DFT results

monoclinic IGZO in No. 10, H_i-O_i complex, Ga and Zn ordered in rows, charge -1, atom: O with 1 H at 0.96 Å, 1 Ga at 1.92 Å, 2 Zn at 1.93 to 1.94 Å and 3 O at 2.35 to 2.40 Å, part of the defect; PBEsol ΔSCF on r2SCAN geometries (remark: such values missed their lab check); O 1s core-level binding energy shift relative to the average over O sites in the perfect crystal: 0.22 eV